DFT results

Crystal & Case & Method & Remark & Gibbs free energy rise ΔG (25 °C, between the two barrier-defining points of ωB97M-V) [kJ mol⁻¹] \\
\hline
the aqueous cleavage of the Si-O bond of Si(CH3)2-O in the ring Si(CH3)2O(SiH2O)2 (a cluster model of a low-k organosilicate) by water (helped by H3PO4) & 3 further explicit waters, etchant at 1 mol/L, direct path with no adduct & B3LYP-D4/C-PCM & this method missed its lab check & 94.1 \\
the aqueous cleavage of the Ge-Ge bond of Ge(GeH3)(OH)2-GeH3 (a cluster model of germanium) by two HF & 3 further explicit waters, etchant at 1 mol/L, its parts already together, associative path & B3LYP-D4/C-PCM & this method missed its lab check; a lower path may exist; ωB97M-V's barriers for Ge and SiGe are far above those from measured etch rates & 154.8 \\
the aqueous oxidation of the Ge-Si bond of Ge(GeH3)(SiH3)(OH)-SiH3 (a cluster model of SiGe) by HO2⁻ & 3 further explicit waters, etchant at 1 mol/L, multistep oxidation & B3LYP-D4/C-PCM & this method missed its lab check; ωB97M-V's barriers for Ge and SiGe are far above those from measured etch rates & 33.9 \\
F⁻-induced rupture of the Si–Si bond in the model silicon cluster Si(OH)$_{3}$-SiH$_{3}$ in water with NH$_{4}$⁺ present & 1 M pre-complexed etchant, +3 explicit H2O, associative route & B3LYP-D4/C-PCM & this method missed its lab check & 75.8 \\
the aqueous cleavage of the In-N bond of [In(OH)3-NH2]⁻ (a cluster model of InN in an alkali) by acid hydrolysis with H3O⁺ & 3 further explicit waters, etchant at 1 mol/L, hydrolysis & B3LYP-D4/C-PCM & this method missed its lab check; the metal has fewer neighbors than in many solids, so may react far more easily than its film; the metal may hold too few waters; ωB97M-V's barriers on metals are below measured ones & 44.2 \\
wet-etch step in which H$_{3}$PO$_{4}$ in water breaks the Ga-As bond of the GaAs cluster model Ga(OH)$_{2}$(H$_{2}$O)-AsH$_{2}$ & no further explicit waters, etchant at 1 mol/L, a path on which the metal first binds the new group & B3LYP-D4/C-PCM & this method missed its lab check; the metal has fewer neighbors than in many solids, so may react far more easily than its film; the metal may hold too few waters; ωB97M-V's barriers on metals are below measured ones & 67.7 \\
SiF$_{3}$-NHSiH$_{3}$ + HCl reaction in water (Si–N bond breaking, silicon nitride cluster model) & 1 M pre-complexed etchant, +3 explicit H2O, associative route & B3LYP-D4/C-PCM & this method missed its lab check; ωB97M-V's Si-N barriers are far below those from measured etch rates & 63.7 \\
Ge-Sn oxidation reaction of GeH$_{3}$-SnH$_{3}$ (a molecular model of GeSn) with aqueous peroxyacetic acid & extra explicit H2O: 3, etchant: 1 mol/L, mechanism: one-step oxidation & B3LYP-D4/C-PCM & this method missed its lab check; B3LYP-D4 and ωB97M-V disagree, so the saddle may be misplaced & 105.2 \\